Calculated properties

compound; space group; theory; bulk modulus B_0 [GPa]
ordered Hg₀.₂₅Zn₀.₇₅Se₀.₅Te₀.₅; Pmm2; Stillinger-Weber (force field); 60